First-principles data

YCuMnGe2 (I-4m2), +1.5% uniaxial strain along [110], other dimensions held by PBEsol → softest optical mode frequency at q = 0 (negative if unstable) 100.8 cm⁻¹
InSn (P4/mmm, tetragonal), under an applied pressure of 2 GPa by MACE-MPA-0 (machine-learned potential) (remark: doubtful: it relaxed to a cell whose proportions differ from the given one's by over 8%) → mean atomic volume 26.2 A^3/atom
orthorhombic VIr by PBEsol (remark: doubtful: the average over energy may be far from the value at the Fermi level itself, and can even change the other way) → density of states N(E) averaged over approximately EF ± 0.2 eV 0.669 states/eV per atom
CsKLi2Te2 (P4mm, tetragonal) by HSE06 → effective mass of electrons 0.27 m_0
Cs2SrF4 (I4/mmm, tetragonal), under biaxial strain of -0.5% in the (001) plane by r2SCAN+rVV10+SOC → strain energy Es 0.306 meV/atom, average of the two in-plane principal stresses (tension taken as positive) -0.422 GPa
Hf2SnS4TeSe (Cm), +1.12% shear strain between [100] and [010] by rVV10 (remark: without LO-TO splitting) → maximum zone-center phonon frequency (no LO-TO splitting) 304 cm⁻¹
In7P5As2 (R3m, rhombohedral) by PET-OMat-S (machine-learned potential) → softest optical mode frequency at q = 0 (negative if unstable) 27.86 cm⁻¹, average lattice thermal conductivity at 300 K 24.62 W m-1 K-1, κL perpendicular to c at 300 K 26.52 W m-1 K-1, lattice contribution to the c-axis thermal conductivity at 300 K 20.83 W m-1 K-1, mean phonon thermal conductivity κph at 300 K, excluding phonon-isotope scattering 24.70 W m-1 K-1
NiPtCuAl (Pmmm, orthorhombic) by HSE06 → softest optical mode frequency at q = 0 (negative if unstable) 132.7 cm⁻¹